the reaction NHNH* → 2 NH* on Mo(321)
functional: optB88-vdW//rev-vdW-DF2
remark: not checked against measurements
reaction energy (each species adsorbed separately): -2.38 eV

the reaction SiHOC(CH3)(CHC(CH3)(O))* → acac* + SiH* on Ru(10-15), acac: acetylacetonate
functional: rev-vdW-DF2
remark: not checked against measurements; a bond is so stretched that an adsorbate may be little more than its pieces
reaction energy (each species adsorbed separately): -0.48 eV

methylated amorphous SiO₂ with 2.8 Si-CH₃/nm² and 1.4 OH/nm² (model of SiOCH), reaction phenol → OPh* + H* (by O-H scission, opening one of the surface's Si-O bonds), 1.45 nm² of surface per supercell
functional: optB88-vdW//r²SCAN+rVV10
remark: not checked against measurements; one patch of a glass that a learned potential made; the slab may have a lower form
reaction energy (from the separated reactants to the adsorbed products): -0.84 eV

RhCl(PF₃)₂* + Si* → Rh(PF₃)₂* + SiCl* step on the (211) surface of Rh
functional: RPBE//rev-vdW-DF2
remark: this method puts whole depositions too far uphill; a bond is so stretched that an adsorbate may be little more than its pieces
reaction energy (each species adsorbed separately): -0.55 eV

CH₃OH* + O* → CH₃O* + OH* step on the (110) surface of W
functional: RPBE//rev-vdW-DF2
remark: not checked against measurements
reaction energy (each species adsorbed separately): 0.08 eV

HCHO* dissociation to CH₂* and O* on Mo/Si-terminated t-MoSi₂(110)
functional: rev-vdW-DF2
remark: not checked against measurements
reaction energy (each species adsorbed separately): -0.84 eV

decomposition of surface-bound CH₂CNCH to surface-bound CH₂CNC and hydrogen adatom on Ir(111)
functional: RPBE//rev-vdW-DF2
remark: not checked against measurements
reaction energy (each species adsorbed separately): 0.29 eV